Computed values

r2SCAN+rVV10 predicts that a Cl atom (bonded to 3 W of the surface) of reacted HCl (split into Cl (on W) and H (on W)) on clean (110) surface of tungsten (coverage 0.88 per nm²) (remark: other products may be lower) has a shortest Cl–W bond length to the surface of 2.48 Å, a d_max(Cl–W) to the surface of 2.59 Å and a vertical position with respect to the top non-H surface atom prior to adsorption of 1.9 Å.